First-principles data

Calculations on Ga2Al2N3Sb (Cm) with r2SCAN (remark: without LO-TO splitting) yield an ω_max(Γ) of 903 cm^-1.
Calculations on Mg2Cl3Br (Pmm2) with PET-OMat-S+D3(BJ) (machine-learned potential) (remark: without LO-TO splitting) yield an ω_max(Γ) of 395 cm^-1.